- In2CuAu3 (No. 99): DFT-LDA DOS within ~0.4 eV of EF 0.332 states/eV per atom
- Ir2LaGe2 (No. 129), neutral germanium vacancy (VGe) (5-fold site), 30-atom cell: optB88-vdW DOS within ~0.4 eV of EF 0.553 states/eV per atom
- GaY2Te (No. 166), lutetium dopant on an yttrium site (LuY), 1 in 14: OFR2 DOS within ~0.4 eV of EF 0.473 states/eV per atom
- Co2MnGe (No. 225), arsenic dopant on a manganese site (AsMn), 25% As: DFT-LDA DOS within ~0.4 eV of EF 0.692 states/eV per atom, degree of spin polarisation around EF -14.07 %, net spin magnetization integrated over the cell 17.53 Bohr magnetons, largest atomic spin magnetic moment 3.041 Bohr magnetons
- Pt5S2Se3Te5 (No. 156), phosphorus dopant on a tellurium site (PTe) (site 4 of 5), 1 in 15: r²SCAN+D3(BJ) DOS within ~0.4 eV of EF 0.277 states/eV per atom
- hexagonal InNi3, lead dopant on an indium site (PbIn), 1 in 6: HSEsol DOS within ~0.4 eV of EF 0.353 states/eV per atom, degree of spin polarisation around EF -25.39 %, largest atomic spin magnetic moment 0.628 Bohr magnetons
- fluorite-type NiSi2: r²SCAN-L DOS within ~0.4 eV of EF 0.309 states/eV per atom
- CuAu5Ca6 (No. 12), neutral antisite copper on the gold sublattice (CuAu) (site 3 of 3), 36-atom cell: optB88-vdW DOS within ~0.4 eV of EF 0.651 states/eV per atom
- NbCo5 (F-43m), Ta substituting for Nb, 1 in 4: r²SCAN DOS within ~0.4 eV of EF 1.149 states/eV per atom, degree of spin polarisation around EF -59.79 %, net spin magnetization integrated over the cell 29.94 Bohr magnetons, largest atomic spin magnetic moment 1.767 Bohr magnetons
- HfNbSeTe3 (Pm), neutral Nb vacancy, 24-atom cell: HSE06+D3(BJ) DOS within ~0.4 eV of EF 0.329 states/eV per atom
- Si7C3Ge4 (Cm): GGA-PBEsol DOS within ~0.4 eV of EF 0.115 states/eV per atom
- Cu2LaSrAs2 (No. 164), neutral antisite strontium on the lanthanum sublattice (SrLa), 24-atom cell: vdW-DF2 DOS within ~0.4 eV of EF 0.339 states/eV per atom
- Nb2Ti2C3N (No. 166): r²SCAN DOS within ~0.4 eV of EF 0.336 states/eV per atom
- Pt5AlSi (P4/mmm): GGA-PBEsol DOS within ~0.4 eV of EF 0.446 states/eV per atom
- Ni2Co5Rh (No. 59), neutral nickel vacancy (VNi), 32-atom cell: GGA-PBEsol DOS within ~0.4 eV of EF 1.013 states/eV per atom, degree of spin polarisation around EF -42.27 %, net spin magnetization integrated over the cell 41.91 Bohr magnetons, largest atomic spin magnetic moment 1.811 Bohr magnetons
- RuMn4Ta (No. 216), neutral ruthenium vacancy (VRu), 24-atom cell: rSCAN (remark: doubtful: the average over energy may be far from the value at the Fermi level itself, and can even change the other way) DOS within ~0.4 eV of EF 1.235 states/eV per atom